Calculated properties

- hexagonal ZnO (#186), wurtzite, [0001] tension at a fixed hydrostatic pressure of 8 GPa, other stress components relaxed, stress and strain relative to the hydrostatic state: GGA-PBEsol tensile Cauchy stress σ at a strain of 1% 1.30 GPa, tensile Cauchy stress σ at a strain of 2.5% 3.52 GPa, tensile Cauchy stress σ at a strain of 5% 7.73 GPa, tensile Cauchy stress σ at a strain of 7.5% 12.5 GPa, tensile Cauchy stress σ at a strain of 10% 17.7 GPa, tensile Cauchy stress σ at a strain of 12.5% 23.4 GPa
- cubic SrF₂ (#225), fluorite structure, uniaxial tension along [100], all other stress components relaxed: GGA-PBEsol (remark: past the first instability in r2SCAN) tensile Cauchy stress σ at a strain of 17.5% 17.3 GPa, tensile Cauchy stress σ at a strain of 20% 19.6 GPa, tensile Cauchy stress σ at a strain of 22.5% 21.9 GPa, tensile Cauchy stress σ at a strain of 25% 23.9 GPa, tensile Cauchy stress σ at a strain of 27.5% 25.9 GPa, tensile Cauchy stress σ at a strain of 30% 27.7 GPa
- Mo (#229), ordered alloy formed by replacing 1 out of every 16 Mo atoms with Pt, neutral Mo₁₅Pt supercell, space group Pm-3m, uniaxial tension along [100], transverse stresses relaxed: GGA-PBEsol tensile Cauchy stress σ at a strain of 1% 3.16 GPa, tensile Cauchy stress σ at a strain of 2.5% 7.47 GPa, tensile Cauchy stress σ at a strain of 5% 13.6 GPa, tensile Cauchy stress σ at a strain of 7.5% 18.2 GPa, tensile Cauchy stress σ at a strain of 8.8% 19.7 GPa, tensile Cauchy stress σ at a strain of 10% 20.7 GPa
- ZrN (Fm-3m), in uniaxial strain normal to (111), lateral lattice held: GGA-PBEsol (remark: past the first instability in r2SCAN) tensile Cauchy stress σ at a strain of 36% 81.3 GPa, tensile Cauchy stress σ at a strain of 39% 83.4 GPa, tensile Cauchy stress σ at a strain of 42% 84.8 GPa, tensile Cauchy stress σ at a strain of 45% 85.2 GPa, tensile Cauchy stress σ at a strain of 48% 84.7 GPa, tensile Cauchy stress σ at a strain of 51% 83.1 GPa
- hexagonal HfB₂ (#191), AlB₂ prototype, [21̄1̄0] tensile loading, all other stresses zero: GGA-PBEsol (remark: past the first instability in r2SCAN) tensile Cauchy stress σ at a strain of 27.5% 65.1 GPa, tensile Cauchy stress σ at a strain of 30% 64.6 GPa, tensile Cauchy stress σ at a strain of 32.5% 63.3 GPa
- monoclinic Ga₂O₃ (#12), β-gallia structure, lattice parameters b < c < a, monoclinic angle 104°, uniaxially strained normal to the (010) plane, laterally clamped: GGA-PBEsol tensile Cauchy stress σ at a strain of 1.2% 3.87 GPa, tensile Cauchy stress σ at a strain of 3% 9.16 GPa, tensile Cauchy stress σ at a strain of 6% 16.7 GPa
- cubic CaO (#225), [111] tensile deformation with full transverse and shear relaxation: RPBE tensile Cauchy stress σ at a strain of 15% 26.1 GPa, tensile Cauchy stress σ at a strain of 17.5% 29.7 GPa
- tetragonal Al₃Ta (#139), D0₂₂ type, tensile loading along [100] superimposed on 2 GPa hydrostatic tension held fixed, remaining stresses relaxed, stress and strain referred to the hydrostatically stretched state: GGA-PBEsol tensile Cauchy stress σ at a strain of 13.3% 19.8 GPa
- NbAl3 (I4/mmm), D022 structure, under a constant hydrostatic pressure of 4 GPa, in tension along [001], other stresses relaxed, stress and strain counted from the hydrostatic state: RPBE (remark: past the first instability in r2SCAN) tensile Cauchy stress σ at a strain of 17.5% 30.0 GPa, tensile Cauchy stress σ at a strain of 20% 31.4 GPa, tensile Cauchy stress σ at a strain of 22.5% 32.3 GPa, tensile Cauchy stress σ at a strain of 25% 32.6 GPa, tensile Cauchy stress σ at a strain of 27.5% 32.5 GPa, tensile Cauchy stress σ at a strain of 30% 32.1 GPa
- cubic ScAl₃ (#221), L12 phase, uniaxially strained perpendicular to the (111) planes, in-plane lattice constrained: r²SCAN tensile Cauchy stress σ at a strain of 1.2% 2.41 GPa, tensile Cauchy stress σ at a strain of 3% 5.53 GPa, tensile Cauchy stress σ at a strain of 6% 9.59 GPa, tensile Cauchy stress σ at a strain of 9% 12.5 GPa, tensile Cauchy stress σ at a strain of 12% 14.6 GPa, tensile Cauchy stress σ at a strain of 15% 15.8 GPa
- Cu (#225), ordered alloy formed by replacing 1 out of every 16 Cu atoms with Sb, Cu₁₅Sb (neutral, Im-3m), loaded in tension along [110] with the transverse and shear stresses relaxed: RPBE tensile Cauchy stress σ at a strain of 8.8% 3.37 GPa, tensile Cauchy stress σ at a strain of 10% 2.98 GPa
- cubic Al₂Pt (#225), cubic fluorite, constant equitriaxial tension of 2 GPa plus stretching along [111], other σ components relaxed, Δσ and Δε taken from the equitriaxial state: RPBE tensile Cauchy stress σ at a strain of 1% 1.15 GPa, tensile Cauchy stress σ at a strain of 2.5% 2.70 GPa, tensile Cauchy stress σ at a strain of 5% 5.23 GPa, tensile Cauchy stress σ at a strain of 7.5% 7.45 GPa, tensile Cauchy stress σ at a strain of 10% 9.29 GPa, tensile Cauchy stress σ at a strain of 12.5% 10.6 GPa
- Ge (#227), ordered alloy formed by replacing 1 out of every 16 Ge atoms with Sn, cell formula Ge₁₅Sn, SG R3m, charge 0, tensile axis [111], other σij = 0: r²SCAN tensile Cauchy stress σ at a strain of 15% 13.3 GPa, tensile Cauchy stress σ at a strain of 17.5% 13.4 GPa, tensile Cauchy stress σ at a strain of 20% 13.1 GPa
- tetragonal ZrO₂ (#137), tetragonal phase, tensile loading in the [110] direction, all other stress components relaxed: GGA-PBEsol tensile Cauchy stress σ at a strain of 1% 4.19 GPa, tensile Cauchy stress σ at a strain of 2.5% 10.3 GPa
- Mo3Si (Pm-3n), Cr3Si-type structure, in tension along [100], other stresses relaxed: RPBE tensile Cauchy stress σ at a strain of 15% 31.8 GPa, tensile Cauchy stress σ at a strain of 17.5% 33.3 GPa
- cubic Ru (#225), uniaxial tension along [111] superimposed on a constant hydrostatic pressure of 4 GPa, other stress components relaxed, stress and strain relative to the hydrostatic state: GGA-PBEsol tensile Cauchy stress σ at a strain of 1% 6.40 GPa, tensile Cauchy stress σ at a strain of 2.5% 15.3 GPa
- InP (P63mc), wurtzite structure, in tension along [2-1-10], other stresses relaxed: r²SCAN tensile Cauchy stress σ at a strain of 1% 0.91 GPa, tensile Cauchy stress σ at a strain of 2.5% 2.20 GPa, tensile Cauchy stress σ at a strain of 5% 4.17 GPa, tensile Cauchy stress σ at a strain of 7.5% 5.89 GPa, tensile Cauchy stress σ at a strain of 10% 7.35 GPa, tensile Cauchy stress σ at a strain of 12.5% 8.55 GPa
- W (Im-3m), ordered alloy with Sc on 1 of 16 W sites, neutral W15Sc cell of symmetry Pm-3m, in tension along [100], other stresses relaxed: r²SCAN tensile Cauchy stress σ at a strain of 15% 31.3 GPa, tensile Cauchy stress σ at a strain of 17.5% 31.0 GPa, tensile Cauchy stress σ at a strain of 20% 29.6 GPa
- TiN (#225), ordered alloy formed by replacing 1 out of every 8 Ti atoms with Al, neutral Ti7AlN8 cell of symmetry Fm-3m, in tension along [100], other stresses relaxed: RPBE tensile Cauchy stress σ at a strain of 1% 4.46 GPa, tensile Cauchy stress σ at a strain of 2.5% 10.1 GPa, tensile Cauchy stress σ at a strain of 5% 17.4 GPa, tensile Cauchy stress σ at a strain of 7.5% 22.6 GPa, tensile Cauchy stress σ at a strain of 10% 26.0 GPa, tensile Cauchy stress σ at a strain of 12.5% 27.5 GPa
- orthorhombic PtSi (#62), MnP-type phase, cell edges b < a < c, stretched along [100] with zero transverse and shear stresses: r²SCAN (remark: in r2SCAN the structure is unstable, or nearly so, even before it's strained) tensile Cauchy stress σ at a strain of 1% 1.92 GPa, tensile Cauchy stress σ at a strain of 2.5% 4.41 GPa, tensile Cauchy stress σ at a strain of 5% 6.96 GPa, tensile Cauchy stress σ at a strain of 7.5% 8.65 GPa, tensile Cauchy stress σ at a strain of 10% 9.77 GPa, tensile Cauchy stress σ at a strain of 11.5% 9.81 GPa
- cubic ZnTe (#216), [110] tensile deformation with full transverse and shear relaxation: r²SCAN tensile Cauchy stress σ at a strain of 30% 7.64 GPa, tensile Cauchy stress σ at a strain of 32.5% 7.53 GPa
- TiSi2 (Fddd), C54 structure, axes b < a < c, in uniaxial strain normal to (010), lateral lattice held: GGA-PBEsol tensile Cauchy stress σ at a strain of 1.2% 3.87 GPa, tensile Cauchy stress σ at a strain of 3% 9.06 GPa, tensile Cauchy stress σ at a strain of 6% 16.2 GPa, tensile Cauchy stress σ at a strain of 9% 21.7 GPa, tensile Cauchy stress σ at a strain of 12% 25.8 GPa, tensile Cauchy stress σ at a strain of 15% 28.7 GPa
- cubic NiSi₂ (#225), fluorite structure, uniaxial tension along [100], all other stress components relaxed: RPBE tensile Cauchy stress σ at a strain of 30% 18.7 GPa, tensile Cauchy stress σ at a strain of 32.5% 19.7 GPa, tensile Cauchy stress σ at a strain of 35% 20.6 GPa, tensile Cauchy stress σ at a strain of 37.5% 21.6 GPa
- TaN (P-62m), ε-phase structure, in tension along [10-10], other stresses relaxed: GGA-PBEsol tensile Cauchy stress σ at a strain of 15% 45.2 GPa, tensile Cauchy stress σ at a strain of 17.5% 47.5 GPa, tensile Cauchy stress σ at a strain of 18.6% 47.9 GPa, tensile Cauchy stress σ at a strain of 20% 47.8 GPa, tensile Cauchy stress σ at a strain of 22.5% 42.1 GPa